First-principles data

When Mn1 O9 Sr3 Ta2 (P-3m1, no. 164) is calculated with r2SCAN+U shifted to the HSE06 gap, the direct optical absorption onset E_onset at 1 μm⁻¹ is 4.09 eV, the theoretical absorption onset relative to the band gap is 1.16 eV, the direct optical absorption onset E_onset at 10 μm⁻¹ is 5.03 eV, the α_dir(589 nm) is 0.00 per μm and the η_max of an ideal 0.5 μm thick solar cell (direct transitions only) is 1.1 %.

When Al4 Au1 La2 Zn3 (P-4m2, no. 115) is calculated with DFT-r2SCAN, the average atomic basin volume of lanthanum from Bader analysis is 23.0 Å^3, the average atomic basin volume of gold from Bader analysis is 30.1 Å^3, the average atomic basin volume of zinc from Bader analysis is 23.1 Å^3 and the average atomic basin volume of aluminum from Bader analysis is 14.0 Å^3.

We ran DFT-r2SCAN on In1 Ir1 Rh1 Zr1 (I-4m2, no. 119) and found that its mean ε2 over 800–2500 nm (interband only, no Drude term) is 15.

When CaMnBr4 (C2/m) is calculated with r2SCAN+U+rVV10, the magnetic moment is 0.0 μB/atom.